{"compound": "Ca2ScRh7As3", "space_group": "I-4m2", "method": "r2SCAN meta-GGA", "permittivity at 633 nm (ε1)": -4.9, "permittivity at 633 nm (ε2)": 18}
{"compound": "Au4InSb", "space_group": "Cm", "method": "r2SCAN meta-GGA", "permittivity at 633 nm (ε1)": -14, "permittivity at 633 nm (ε2)": 21}
{"compound": "MgIn2Al", "space_group": "P4mm", "method": "r2SCAN meta-GGA", "permittivity at 633 nm (ε1)": -44, "permittivity at 633 nm (ε2)": 15}
{"compound": "Zr3PtAl3", "space_group": "Cmcm", "method": "r2SCAN meta-GGA", "permittivity at 633 nm (ε1)": -0.21, "permittivity at 633 nm (ε2)": 17}
{"compound": "NiAuZn4", "space_group": "C2/m", "method": "r2SCAN meta-GGA", "permittivity at 633 nm (ε1)": -4.3, "permittivity at 633 nm (ε2)": 18}
{"compound": "CaLaN", "space_group": "P4/nmm", "method": "r²SCAN+rVV10", "permittivity at 633 nm (ε1)": -2.0, "permittivity at 633 nm (ε2)": 5.7}
{"compound": "BaSr2Zn2Ga2", "space_group": "R-3m", "method": "r²SCAN+rVV10", "permittivity at 633 nm (ε1)": -8.6, "permittivity at 633 nm (ε2)": 8.7}
{"compound": "TiTaSi2Sb2", "space_group": "P4mm", "method": "r2SCAN meta-GGA", "permittivity at 633 nm (ε1)": 20, "permittivity at 633 nm (ε2)": 18}
{"compound": "Sr2Ag2In", "space_group": "C2/m", "method": "r2SCAN meta-GGA", "permittivity at 633 nm (ε1)": -8.7, "permittivity at 633 nm (ε2)": 12}
{"compound": "MgRhSb", "space_group": "Pnma", "method": "r2SCAN meta-GGA", "permittivity at 633 nm (ε1)": 2.6, "permittivity at 633 nm (ε2)": 11}
{"compound": "Sr2Zn3Al5", "space_group": "Ibam", "method": "r2SCAN meta-GGA", "permittivity at 633 nm (ε1)": 0.09, "permittivity at 633 nm (ε2)": 23}
{"compound": "Au4In3Sn3", "space_group": "P3m1", "method": "r2SCAN meta-GGA", "permittivity at 633 nm (ε1)": -26, "permittivity at 633 nm (ε2)": 26}
{"compound": "NbBi2", "space_group": "C2/m", "method": "r²SCAN+rVV10", "permittivity at 633 nm (ε1)": 16, "permittivity at 633 nm (ε2)": 28}
{"compound": "CuAuZn5", "space_group": "Imma", "method": "r2SCAN meta-GGA", "permittivity at 633 nm (ε1)": -11, "permittivity at 633 nm (ε2)": 30}
{"compound": "ThNiPH", "space_group": "P4/nmm", "method": "r2SCAN meta-GGA", "permittivity at 633 nm (ε1)": -2.8, "permittivity at 633 nm (ε2)": 26}
{"compound": "Sc6Pd5Pt", "space_group": "Immm", "method": "r2SCAN meta-GGA", "permittivity at 633 nm (ε1)": -5.4, "permittivity at 633 nm (ε2)": 5.5}